ωB97X-D3(BJ) predicts that an intermediate of the gas-phase ligand exchange Ru(Me-amd)2(CO)2 + AlCl3 → Ru(Me-amd)Cl(CO)2 + Al(Me-amd)Cl2 (singlet, with both the old and the new bonds; Me-amd: N,N'-dimethylacetamidinate) has a d(Ru–N) for the bond broken by the reaction of 2.13 Å, a bond order (Mayer) of the Ru–N bond broken on going from reactants to products of 0.42, a d(Al–Cl) for the bond broken by the reaction of 2.19 Å, a bond order (Mayer) of the Al–Cl bond broken on going from reactants to products of 0.80, a Ru–Cl separation for the bond created by the reaction of 2.51 Å and a MBO of the Ru–Cl bond that forms in the reaction of 0.48. r²SCAN with half a core hole gives an O atom (neighbours In at 2.10 Å (which has 5 O), In at 2.16 Å (6 O), In at 2.19 Å (6 O)) in amorphous In2O3 (defect-free, quenched sample 2, rearranged to a lower form, 1 eV broadening, energy scale calibrated to ZnO's measured peak) (remark: not checked against measurements; a learned potential made the glass) an O K-edge σ$_{abs}$ at peak 1 of 2 of 0.79 Mb and a cross section at the 2nd of 2 maxima in the O K-edge NEXAFS of 1.03 Mb. binary-encounter-Bethe (BEB) theory on G0W0 levels//ωB97X-D3(BJ) gives gaseous Al(OAc)2 (name: bis(acetato)aluminium) (remark: not checked against measurements) a total electron impact ionisation cross-section at 50 eV of 16.3 Å², a total electron impact ionisation cross-section at 70 eV of 17.8 Å², a total electron impact ionisation cross-section at 100 eV of 17.8 Å², a total electron impact ionisation cross-section at 200 eV of 14.7 Å², a total electron impact ionisation cross-section at 500 eV of 8.96 Å² and a total electron impact ionisation cross-section at 1000 eV of 5.51 Å². PBEsol ΔSCF on HSE06 geometries gives an O atom (bonded to 1 H at 0.96 Å and 2 Al at 1.76 to 1.98 Å; bonded to the added H; 1.3 Å into the amorphous Al2O3 from the interface) at interstitial H (charge +1; 0.3 Å into the amorphous Al2O3 from the interface) in a stack of Al2O3 on As-terminated In0.5Ga0.5As(001) (remark: atoms' shifts narrowly missed their lab check; one small model of the interface; the alloy is an ordered stand-in; includes a wider rearrangement of the stack) an O 1s core-level shift relative to the same atom in the defect-free structure of 1.63 eV, an initial-state component of the O 1s CLS vs. the same atom in the defect-free cell of 1.16 eV and a final-state component of the O 1s CLS vs. the same atom in the defect-free cell of 0.47 eV. DFT (r2SCAN) gives the substitutional-interstitial Ir-H pair (Ir on the Cu site) in Cu (Fm$\bar{3}$m, #225) (supercell of 108 sites, pair distance 1.69 Å, 3 shared host neighbours, H with 3 neighbouring Cu) a shortest hydrogen-copper distance of 1.67 Å. optB88-vdW//rev-vdW-DF2 gives Ni(CO)* on Al-terminated Ni$_{2}$Al$_{3}$(10$\bar{1}$1) (remark: the same calculation in rev-vdW-DF2 missed its lab check) an energy of formation from Ni(s), CH$_{4}$(g), H$_{2}$O(g) and H$_{2}$(g) of 0.64 eV. RPBE//r²SCAN+rVV10 predicts that the reaction Sc(tfac)2* + F* + Htfac(g) → Sc(tfac)3* + HF(g) (tfac = trifluoroacetylacetonate) at a top Sc atom (originally bonded to 5 F) on (100) ScF$_{3}$ at the fivefold site (1.62 nm² surface cell) (remark: not checked against measurements; a state may be metastable; crowded by its periodic images; includes a rearrangement of the surface) has a ligand uptake energy (negative = exothermic) of 2.08 eV. PBEsol + Kubo-Greenwood gives amorphous Ru30W45N25 (melt-quenched, atoms at rest) (remark: the same calculation in r2SCAN missed its lab check on glasses; a learned potential made the glass) a ρ$_{0}$ of 168 μΩ·cm. HSE06 on r²SCAN geometries gives a Ga atom (bonded to 4 O; 3.61 Å from the defect) at an O vacancy with one H 2.8 Å away (charge -1; as H on metal; the missing O was bonded to 2 Ga and 2 Zn; the metals nearest to the vacant site are Ga at 1.5 Å, Ga at 1.6 Å, Zn at 2.5 Å, Zn at 2.8 Å and Ga at 3.6 Å) in low-density amorphous InGaZnO$_{4}$ (5.24 g/cm³) (remark: such values missed their lab check; a learned potential made the glass; metals trap two of the electrons, and in HSE06 such forms are almost never as stable as charge +1) a ⁷¹Ga NMR quadrupolar coupling parameter C_Q of -15.0 MHz. r²SCAN ΔSCF on r²SCAN+rVV10 geometries gives a C atom (in C9H15Pt; bonded to 3 H and Pt; 4.4 Å above the adsorbate-free surface's top heavy atom; one of 2 alike) of the adsorbed product of the step Pt(MeCp)Me3 → C9H15Pt* + H* (Pt(MeCp)Me3 dissociates at a C-H bond of the ring's methyl) on Pt(111), with a quarter layer of O in fcc hollows (2×2) (coverage 0.94 per nm²) (remark: not checked against measurements; the program warned about the relaxation's electronic state; the product may have lower forms; a charge-transfer final state, so the main line may lie higher) a C 1s XPS chemical shift vs. C bonded to 3 H and Pt in gas-phase (MeCp)PtMe3 (adsorbate-free surface work function added) of 0.25 eV and a final-state (screening) part of the C 1s shift (relative to C bonded to 3 H and Pt in gaseous Pt(MeCp)Me3, after adding the adsorbate-free surface's work function) of -1.68 eV. PBEsol (partly with r²SCAN force constants) + T-matrix and Boltzmann transport gives interstitial Si in alpha-Al2O3 (R-3c) (charge +2, no free-carrier scattering, averaged over directions) (remark: the same calculation in r2SCAN missed its lab check on dopants that give free carriers; the defect's scattering is probably a little low) a defect concentration for a 10% reduction in lattice thermal conductivity at 300 K of 1.6e+19 cm^-3 and a defect concentration for a 50% reduction in lattice thermal conductivity at 300 K of 2.4e+20 cm^-3. r²SCAN-D4/SMD//B3LYP-D4 predicts that the aqueous cleavage of the Si-O bond of SiF3-OSi(OH)3 (a cluster model of SiO2) by H3PO4 (1 further explicit water, etchant at 1 mol/L, associative path) (remark: this method missed its lab check; in ωB97M-V/SMD it lies below a neighboring minimum, so is no barrier from that side) has a Gibbs energy ΔG of transition state 3 (hydrogen transfer step) with respect to infinitely separated reactants at 25 °C of 21.7 kJ/mol. ωB97M-V/SMD//B3LYP-D4 gives the aqueous cleavage of the Si-O bond of Si(OH)3-OPO(OH)2 (a cluster model of phosphosilicate glass) by F⁻ with NH4⁺ (microsolvated by 3 additional H2O, c(preassociated etchant) = 1 mol/L, associative path) (remark: this method missed its lab check) a gas-phase electronic contribution to ΔG‡ at 25 °C of -16.6 kJ/mol, an implicit solvation term in ΔG‡ (25 °C) of 39.6 kJ/mol, a ΔZPE‡ at 25 °C of 5.6 kJ/mol, a thermal contribution to the activation enthalpy (excluding zero-point energy) at 25 °C of -2.5 kJ/mol and a −TΔS contribution to ΔG‡ at 25 °C of 5.9 kJ/mol. RPBE on rescaled r²SCAN geometries predicts that an isolated [110] nanowire with a diameter of 0.59 nm, made of TaN (Fm$\bar{3}$m, #225) (wire stoichiometry Ta$_{4}$N$_{4}$, 8 atoms in the 1D unit cell, temperature 300 K, axial current flow) (remark: not checked against measurements) has a Sharvin conductance at a Fermi-level offset of -0.2 eV of 3.16 G₀, a Sharvin conductance at a Fermi-level offset of -0.1 eV of 2.08 G₀, a Sharvin conductance at a Fermi-level offset of +0.1 eV of 2.00 G₀ and a Sharvin conductance at a Fermi-level offset of +0.2 eV of 2.02 G₀. HSEsol gives Ca on La's site next to Ca on La's site in rhombohedral LaAlO3 (R-3c) (in its lowest form at each charge) (remark: rough, as the host's stress is far from linear; one charge would lose its carrier to a band; not checked against measurements) a pressure coefficient of the (+1/0) transition level relative to the valence band maximum of 18 meV/GPa and a ∂(E$_{CBM}$ − ε(+1/0))/∂P of -29 meV/GPa. r²SCAN ΔSCF on HSE06 geometries predicts that an added N atom (bonded to 1 Ga at 1.87 Å, 2 In at 2.09 to 2.11 Å and 1 Zn at 2.18 Å; 1.3 Å into the amorphous InGaZnO4 from the interface) at an O vacancy with added N (charge -1; 1.3 Å into the amorphous InGaZnO4 from the interface) in a stack of amorphous SiO2 on amorphous InGaZnO4 (remark: atoms' shifts narrowly missed their lab check; one small model of the interface) has a N 1s BE vs. amorphous InGaZnO$_{4}$ VBM (calibrated to one measured line) of 394.15 eV. binary-encounter-Bethe (BEB) theory on Hartree-Fock orbitals with an ωB97M-V threshold gives gaseous ZnMe2(NMe3) (name: dimethyl(trimethylamine)zinc) (remark: this method missed its lab check) a total electron ionization (EI) cross-section maximum of 19.3 Å². r²SCAN+rVV10//rev-vdW-DF2 gives Ti(CH$_{3}$)Cl$_{3}$ adsorbed on the C$_{2}$H$_{5}$-precovered Al-terminated Al$_{3}$Ti(110) surface (5.7 C$_{2}$H$_{5}$/nm²) (surface cell area 1.4 nm²) (remark: the same calculation in rev-vdW-DF2 missed its lab check on clean surfaces; an adsorbed state may be short-lived; it binds differently on the clean surface) a ΔΔE_ads vs. clean surface (positive = weaker binding) of 1.94 eV. DFT (r2SCAN) gives single-layer NbOCl$_{2}$ with the NbOI$_{2}$-type structure (-2% strain on the metal-oxygen chain axis, other lattice vector held, relaxed from a polar initial guess) (remark: not checked against measurements) a 2D stress along the metal–oxygen chain axis (tensile positive) of -2.55 N/m and a σ_2D along the halogen-bridged axis (tensile > 0) of -0.10 N/m. HSE06 on r²SCAN+rVV10 geometries gives a slab model of the orthorhombic Pbcn ZrO$_{2}$ (001) surface (free-standing, 6 cation layers) (1 adsorbed H$_{2}$O per face per 28 Å² surface unit cell, indices based on a 5.0 × 5.6 × 5.2 Å unit cell) (remark: not checked against measurements; the Pbcn crystal isn't quite a minimum; it may have no barrier to the lower form; sensitive to the arrangement of H; only metastable; the k-mesh can miss a band edge) an average bulk-based EA of the two surfaces of 1.12 eV. LAK on r²SCAN geometries predicts that an O atom (bonded to 3 In and 1 Zn; 3.87 Å from the defect) at an O vacancy (charge +2; the missing O was bonded to 4 In and 1 Zn; nearest metals Zn at 2.3 Å, In at 2.4 Å, In at 2.4 Å, In at 2.5 Å and In at 2.8 Å) in a-InZnO (In:Zn = 2:1) (remark: such values missed their lab check; a learned potential made the glass; includes a lasting rearrangement of the glass) has a nuclear quadrupole coupling constant C_Q of ¹⁷O of -1.14 MHz. DD-PBE0 on HSE06 geometries predicts that Mg on Hf's site next to Sr on Hf's site in HfZrO4 (Pc) (polar orthorhombic phase, Hf and Zr in alternate (001) planes, charge -1, spin 1/2, about C1 symmetry, nucleus: O with 2 Zr at 2.11 to 2.22 Å, 1 Hf at 2.18 Å, 1 Mg at 2.24 Å and 1 O at 2.40 Å, 3.14 Å from the atom with the most spin) (remark: this charge is never the stable one) has a ¹⁷O hyperfine coupling (A$_{xx}$ + A$_{yy}$ + A$_{zz}$)/3 of -16.9 MHz, a ¹⁷O dipolar hyperfine coupling T (A∥ = a$_{iso}$ + 2T) of -12.2 MHz and a Voronoi spin population of the atom of 0.071 electrons. r²SCAN+rVV10//rev-vdW-DF2 predicts that the reaction dmap* → CH3CHCH2N(CH3)CH3* + O* on Al/Cu-terminated θ-CuAl2(101) (dmap: 1-dimethylamino-2-propoxide) (remark: the same calculation in rev-vdW-DF2 missed its lab check; the barrier may be too low, as DFT didn't follow the whole path) has a transition-state energy relative to the adsorbed reactant of 0.94 eV. PW6B95-D3(BJ)//ωB97X-D3(BJ) gives the product complex of the gas-phase protolysis Rh(C2H4)2(acac) + N2H4 → Rh(NH2NH)(C2H4)2 + Hacac (singlet; Hacac: acetylacetone (enol), acac: acetylacetonate) (remark: not checked against measurements) a ΔH_298 with respect to the isolated reactants of 55.2 kJ/mol. r²SCAN+rVV10 predicts that BCl$_{3}$ on the unpassivated, W-terminated (0001) surface of WC (molecular adsorbate, areal density 1.14 nm⁻²) (remark: at best metastable, as a reacted form is lower in r2SCAN+rVV10) has a net Bader charge of the adsorbate of -0.97 e and an adsorbate-induced work function change of -0.33 eV. DFT (r2SCAN) predicts that an O atom (bonded to 2 Ga and 1 Zn; 2.99 Å from the defect) at an O vacancy (charge 0; the missing O was bonded to 3 Ga; nearest metals Ga at 1.5 Å, Ga at 1.9 Å, Ga at 2.2 Å, Ga at 3.1 Å and Zn at 3.4 Å) in a-GaZnO (Ga:Zn = 2:1) (remark: not checked against measurements; a learned potential made the glass; includes a lasting rearrangement of the glass; with the core hole its sign may differ) has an initial-state O 1s binding energy relative to the average for oxygen in the defect-free film of 0.01 eV and an O 1s binding energy shift without final-state effects, relative to the same atom in the absence of the defect of -0.04 eV. hybrid DFT (HSE06) predicts that Mn at the La position in hexagonal La$_{2}$O$_{3}$ (charge 0, spin 2, about C1 symmetry, nucleus: O with 3 La at 2.28 to 2.34 Å, 3.15 Å from the atom with the most spin) has a ¹⁷O principal hyperfine coupling constant (smallest in magnitude) of -0.82 MHz, a ¹⁷O principal hyperfine coupling constant (middle by magnitude) of -0.83 MHz, an oxygen-17 hyperfine interaction tensor eigenvalue farthest from zero of -3.06 MHz and a core-polarization contribution to the ¹⁷O isotropic hyperfine coupling constant of 0.38 MHz. rev-vdW-DF2 gives a bilayer of α-In2Se3-type In2S3 (fourfold side down) on α-In2Se3-type In2S3 (fourfold side up) in AcBbA BcCaB stacking (under a vertical pressure of 2 GPa, sites lettered from the bottom, anions in capitals) (remark: not checked against measurements; a layer's own planes slip at some shifts, so it may keep its form only by symmetry) a theoretical E$_{g}$ of 0.91 eV. DFT (r2SCAN) gives an Au substitutional in diamond-cubic Ge (Fd$\bar{3}$m, #227) (global-minimum configuration found for each charge state) (remark: the spin is unsure) a lowest of the three principal elastic dipole components, charge +1, Fermi level pinned to the VBM (positive = lattice dilation) of -2.0 eV, an intermediate principal double-force moment of the defect (elastic dipole, positive = expansive), charge +1, Fermi level at the top of the valence band of -2.0 eV and a most positive principal value of the elastic dipole tensor for charge state +1, Fermi level pinned at the VBM (positive for an expansive defect) of 9.6 eV. DFT (r2SCAN) predicts that polar orthorhombic (Pca21) Hf0.75Zr0.25O2 with Sc on 6.25% of the cation sites and compensating vacancies on 1.56% of the O sites (stress-free, one quasi-random Hf23Zr7Sc2O63 cell, uniform polarization reversal with oxygen crossing the cation planes, through Pbcm) (remark: not checked against measurements) has a ferroelectric switching barrier of 169.4 meV per formula unit, an energy of the switched state relative to the initial state, with the dopant sites unchanged of 1.0 meV per formula unit and a half the switched polarization along c of 68.2 μC cm⁻². DFT (r2SCAN) predicts that an O atom (bonded to 3 Ga at 1.83 to 2.02 Å) in a-InGaO (In:Ga = 1:5) (non-defective cell, melt-quench realization 4) (remark: such values missed their lab check; a learned potential made the glass) has a nuclear quadrupole coupling constant C_Q of ¹⁷O of 5.73 MHz and a quadrupolar asymmetry parameter η$_{Q}$ of 0.47. r²SCAN on rescaled PBEsol geometries gives an isolated [110] nanowire with a diameter of 0.99 nm, made of Ni (Fm$\bar{3}$m, #225) (periodic cell of 18 atoms, current parallel to the wire, at 300 K) (remark: not checked against measurements) a Sharvin conductance at a Fermi-level offset of -0.2 eV of 13.0 G₀, a Sharvin conductance at a Fermi-level offset of -0.1 eV of 14.7 G₀, a Sharvin conductance at a Fermi-level offset of +0.1 eV of 15.0 G₀ and a Sharvin conductance at a Fermi-level offset of +0.2 eV of 15.2 G₀.